uncovered Ir(111) surface, reaction WF6 → WF5* + F* (dissociative adsorption), 1.02 nm² surface cell by transition-state theory on rev-vdW-DF2//r2SCAN+rVV10 (remark: r2SCAN+rVV10 missed its lab check on barriers; the saddle may be that of another motion) -> log10(k/s⁻¹) from the adsorbed state at 300 °C 4.5, log10(k/s⁻¹) from the adsorbed state at 400 °C 5.5
hydroxylated m-HfO2(-111) with 2.3 terminal and 2.3 bridging OH groups per nm², reaction O-H* + NiCp2 → O-Ni(C5H5)* + CpH (first ligand exchange), 1.31 nm² surface cell by transition-state theory on r2SCAN+rVV10 (remark: this method missed its lab check on barriers; a higher saddle may lie on the way; a spin crossing wasn't calculated; the saddle may be that of another motion) -> common logarithm of the rate constant in s⁻¹ for going from an intermediate over the barrier at 100 °C -1.4, common logarithm of the rate constant in s⁻¹ for going from an intermediate over the barrier at 200 °C 1.8, common logarithm of the rate constant in s⁻¹ for going from an intermediate over the barrier at 300 °C 3.9, common logarithm of the rate constant in s⁻¹ for going from an intermediate over the barrier at 400 °C 5.4
otherwise H-covered InN(0001), reaction B(C2H5)3(g) + NH2* → NH(B(C2H5)2)* + C2H6(g) (exchange with a surface group; the two bonds swap partners) at a surface In atom, H on three top atoms in four, a neighbouring In bears H, 1.30 nm² cell by transition-state theory on r2SCAN+rVV10 (remark: not checked against measurements; the surface rearranged as it relaxed) -> common logarithm of the rate constant in s⁻¹ for going from an intermediate over the barrier at 400 °C 3.6, common logarithm of the rate constant in s⁻¹ for going from an intermediate over the barrier at 550 °C 5.3, common logarithm of the rate constant in s⁻¹ for going from an intermediate over the barrier at 700 °C 6.5
α-cristobalite SiO2(101) slab with 4.9 single Si–OH groups per square nanometer of surface, reaction O-WF5* + MeNH2 → O-WF4(NHMe)* + HF (co-reactant's ligand exchange; following O-H* + WF6 → O-WF5* + HF; the grafted W is bonded to one O of the surface), 1.63 nm² supercell by transition-state theory on rev-vdW-DF2//r2SCAN+rVV10 (remark: r2SCAN+rVV10 missed its lab check on barriers; a higher saddle may lie on the way) -> log10(k/s⁻¹) from the adsorbed state at 300 °C 6.3, log10(k/s⁻¹) from the adsorbed state at 400 °C 7.5
bare InP(110), etch step *InCl2 + Cl2(g) → *InCl2-Cl + Cl (on 1 P), where Cl is shared with In (Cl2 splitting its Cl-Cl bond; once the site has reacted with 2 Cl2), 1.47 nm² cell by transition-state theory on rev-vdW-DF2//r2SCAN+rVV10 (remark: not checked against measurements; a barrierless path may exist; a higher saddle may lie on the way; a lower path may exist; the reference surface relaxed to a lower form; the saddle covers only a later part of the step) -> lg k from the beginning of the path, k in s⁻¹, at 25 °C -1.3, lg k from the beginning of the path, k in s⁻¹, at 250 °C 4.6, lg k from the beginning of the path, k in s⁻¹, at 600 °C 7.7
bixbyite In2O3(111) ALD starting surface with 3.4 bridging hydroxyls (OH) per nm², reaction O-H* + MgCp2 → O-Mg(C5H5)* + CpH (first ligand exchange), 1.78 nm² surface cell by transition-state theory on HSE06-D3(BJ)//r2SCAN+rVV10 (remark: r2SCAN+rVV10 missed its lab check on barriers; a higher saddle may lie on the way; a lower path may exist) -> log10(k/s⁻¹) from the adsorbed state at 100 °C -5.9, log10(k/s⁻¹) from the adsorbed state at 200 °C -1.9, log10(k/s⁻¹) from the adsorbed state at 300 °C 0.6, log10(k/s⁻¹) from the adsorbed state at 400 °C 2.4
Si0.5Ge0.5(100)-2×1 with one H saturating the dangling bond of each dimer atom, etch step (*Ge)(*Si)(*SiH)Ge(OH) + H2O(g) + H2O(g) → (*Si)(*SiH)Ge(OH)2 + *GeH + H2O(g) (H2O breaking the Ge-Ge back bond, with a second H2O as the proton's relay), reactive Ge (initial bond lengths to O, Si, Si, Ge of 1.81, 2.40, 2.47, 2.45 Å), scission of the 2.45 Å bond, 1.22 nm² supercell by transition-state theory on HSE06-D3(BJ)//r2SCAN+rVV10 with a ωB97M-V cluster correction (remark: r2SCAN+rVV10 missed its lab check on barriers; one random arrangement of the alloy) -> log10(k/s⁻¹) for barrier crossing from the adsorbed state at 25 °C -25.0, log10(k/s⁻¹) for barrier crossing from the adsorbed state at 250 °C -9.5, log10(k/s⁻¹) for barrier crossing from the adsorbed state at 600 °C -1.3
Si(111) with one F bonded to every outermost Si atom, etch step (*Si)3Si• + PF5(g) → (*Si)3SiF + PF4(g) (the dangling bond taking F from PF5), 1.15 nm² surface cell by transition-state theory on r2SCAN+rVV10 (remark: this method missed its lab check on barriers; semilocal DFT tends to lower or remove radicals' barriers) -> log10(k/s⁻¹) from the adsorbed state at 25 °C -1.4, log10(k/s⁻¹) from the adsorbed state at 250 °C 4.4, log10(k/s⁻¹) from the adsorbed state at 600 °C 7.5
hydrogen-passivated (2×1) reconstruction of the germanium (001) surface, outside the reaction site, reaction SnH3* + H* → SnH2* + H2(g) (elimination from an adsorbed fragment; the group's H leaves with the other site's H) at neighbouring atoms of two dimers in one row (Ge-SnH3 and Ge-H), 2.56 nm² surface cell by transition-state theory on HSE06-D3(BJ)//r2SCAN+rVV10 (remark: not checked against measurements) -> log10(k/s⁻¹) at 300 °C -1.0, log10(k/s⁻¹) at 400 °C 1.4, log10(k/s⁻¹) at 500 °C 3.1
−1.5% in-plane-strained GaN(10-10) with no spectator adsorbates, reaction H* + H* → H2(g) (recombinative desorption) at two bonded surface atoms (Ga-H and N-H), 1.28 nm² surface cell by transition-state theory on rev-vdW-DF2//r2SCAN+rVV10 (remark: r2SCAN+rVV10 missed its lab check on barriers) -> log10(k/s⁻¹) at 700 °C 1.4, log10(k/s⁻¹) at 900 °C 3.5, log10(k/s⁻¹) at 1100 °C 4.9
β-Si3N4(0001) (NH2: 6.0/nm², NH: 6.0/nm²), reaction N-H* + SiH3(NEt2) → N-SiH3* + HNEt2 (first ligand exchange), 1.50 nm² supercell by transition-state theory on r2SCAN+rVV10 (remark: this method missed its lab check on barriers) -> log10(k/s⁻¹) from the adsorbed state at 100 °C -3.6, log10(k/s⁻¹) from the adsorbed state at 200 °C -0.4, log10(k/s⁻¹) from the adsorbed state at 300 °C 1.7, log10(k/s⁻¹) from the adsorbed state at 400 °C 3.2
AlN(10-10) with NH2 and H coadsorbed on all surface Al and N sites, respectively (one per site), reaction N-H* + ZrCl4 → N-ZrCl3* + HCl (first ligand exchange), 0.93 nm² supercell by transition-state theory on r2SCAN+rVV10 (remark: this method missed its lab check on barriers; other bonds change too; the products lie above the transition state) -> base-10 logarithm of the rate constant (in s⁻¹) for surmounting the barrier from an intermediate at 100 °C 4.9, base-10 logarithm of the rate constant (in s⁻¹) for surmounting the barrier from an intermediate at 200 °C 6.5, base-10 logarithm of the rate constant (in s⁻¹) for surmounting the barrier from an intermediate at 300 °C 7.5, base-10 logarithm of the rate constant (in s⁻¹) for surmounting the barrier from an intermediate at 400 °C 8.2
bare GaAs (001) face with the α variant of the centered 4×4 reconstruction, reaction GaCl3(g) → GaCl2* + Cl* (dissociative adsorption; GaCl2 goes to the As atom and Cl to the Ga atom) at the two atoms of one dimer (bare Ga and bare As), the block's central dimer, A_cell = 1.28 nm² by transition-state theory on HSE06-D3(BJ)//r2SCAN+rVV10 (remark: r2SCAN+rVV10 missed its lab check on barriers) -> log10(k/s⁻¹) from the adsorbed state at 400 °C 9.3, log10(k/s⁻¹) from the adsorbed state at 550 °C 9.9, log10(k/s⁻¹) from the adsorbed state at 700 °C 10.3
F-terminated α-Al2O3(0001) (10.2 F/nm²), ligand transfer F* + AlCl(CH3)2 → CH3* + AlFCl(CH3), which hands CH3 to a top Al atom (originally bonded to 2 O and 2 F; already with 2 CH3 in place of as many F), 1.37 nm² surface cell by transition-state theory on r2SCAN+rVV10 (remark: this method missed its lab check on barriers; a lower path may exist; the barrier may be largely the molecule's release from another site; the products lie above the transition state; the starting surface has a lower form) -> log10(k/s⁻¹) from the adsorbed state at 150 °C -20.7, log10(k/s⁻¹) from the adsorbed state at 250 °C -14.5, log10(k/s⁻¹) from the adsorbed state at 350 °C -10.3
TiN(111) terminated by a full NH layer at the next N lattice sites, reaction N-Ti(NEtMe)3* + NH3 → N-Ti(NH2)(NEtMe)2* + HNEtMe (co-reactant's ligand exchange; following N-H* + Ti(NEtMe)4 → N-Ti(NEtMe)3* + HNEtMe; the grafted Ti is bonded to one N of the surface), 0.93 nm² surface cell by transition-state theory on rev-vdW-DF2//r2SCAN+rVV10 (remark: r2SCAN+rVV10 missed its lab check on barriers; a lower path may exist) -> log10(k/s⁻¹) from the adsorbed state at 300 °C -4.3, log10(k/s⁻¹) from the adsorbed state at 400 °C -2.1
InGaZnO4 (amorphous, bare surface), reaction TiCl4 → TiCl3* + Cl* (dissociative adsorption), 1.16 nm² supercell by transition-state theory on RPBE//r2SCAN+rVV10 (remark: r2SCAN+rVV10 missed its lab check on barriers; a lower path may exist; one patch of a glass that a learned potential made) -> log10(k/s⁻¹) from the adsorbed state at 100 °C 9.5, log10(k/s⁻¹) from the adsorbed state at 200 °C 10.1, log10(k/s⁻¹) from the adsorbed state at 300 °C 10.5, log10(k/s⁻¹) from the adsorbed state at 400 °C 10.8